Compound	Functional	Remark	Result
amorphous SiO2/largely crystalline HfO2 with an oxide layer of 50% Li and 50% Mg	r²SCAN	a learned potential made the glass	Vt shift -0.678 V; thickness gain 1.218 Å; energy per cation relative to the crystalline oxide -0.302 eV
P-3m1 La2O3(0001) on monolayer WSe2	r2SCAN+rVV10	an idealized interface; this method failed its lab check	frozen-ion inverse interfacial capacitance 7.6 m²/F; additional equivalent oxide thickness (EOT) with clamped ions 2.6 Å
orthorhombic Sr2Ge(100) covered by CaCu5-type ThIr5(0001)	r2SCAN+rVV10	this method failed a lab check: work of separation	work of interfacial separation 3.48 J/m²
monolayer GaSe on In(101)	r2SCAN+rVV10	-	work of adhesion W_adh for rigid separation 0.321 J/m²; interfacial separation d_int 3.359 Å; contact work function 3.907 eV; sheet-induced vacuum level shift 0.031 eV
rhombohedral KPrO2(10-14)/monoclinic Sr2B2O5(001) interface	r2SCAN+rVV10 with HSE06 band edges	4f levels left out	hole barrier from KPrO2 into Sr2B2O5 0.90 eV; electron barrier from Sr2B2O5 into KPrO2 -0.24 eV
La(001) on Sn-ended SrSnO3(010) (orthorhombic perovskite structure)	r2SCAN+rVV10	the interface didn't stay intact; this method failed its lab check	work of separation (WoS) 4.73 J/m²; adhesion energy Wad (capped at twice the metal's surface energy) 1.68 J/m²; equilibrium contact angle 0 degrees
crystalline Al3Re on top of amorphous Al2O3, with 2 O/nm² at the interface	r²SCAN	a learned potential made the glass	separated-electrode WF 4.338 eV; work of adhesion Wad for rigid separation 2.589 J/m²
Nb3Rh–c-BN(110) interface	r2SCAN with HSE06 band edges	this method failed its lab check	Ec − EF at the interface 2.81 eV; EF − Ev at the interface 2.98 eV